Calculated properties

RPBE//rev-vdW-DF2 gives the reaction Ru(CH2CHCHCH2)(PhEt)* → Ru(CH2CHCCH2)(PhEt)* + H* on Ru(10-15) precovered with 5.9 CO per nm² (1.69 nm² cell, PhEt: ethylbenzene) (remark: any barrier to entering the layer is left out) an energy of the transition state relative to the gas-phase reactant of 0.85 eV.

RPBE//rev-vdW-DF2 predicts that the surface reaction CH3OH(ads) → CH2OH(ads) + H(ads) on Mo(110) precovered with 2.3 ethylcyclopentadienyl groups per nm² (lateral cell area: 1.75 nm²) (remark: any barrier to entering the layer is left out) has an energy of the transition state relative to the gas-phase reactant of 1.26 eV.